Computed values

Crystal  System  Method  Remark  ²⁵Mg principal hyperfine coupling constant of smallest magnitude [MHz]  Magnesium-25 hyperfine interaction along the principal axis of second-strongest coupling [MHz]  Largest-magnitude principal value of the ²⁵Mg hyperfine tensor [MHz]
magnesium monoxide  pair made of substitutional Ga on the Mg site and substitutional N on the O site (Ga_Mg–N_O), charge +1, spin 1/2, about C2v symmetry, nucleus: Mg with 5 O at 2.08 to 2.11 Å and 1 N at 2.22 Å, 2.22 Å from the atom with the most spin  HSE  the isotropic part lacks core polarization  1.67  2.21  2.27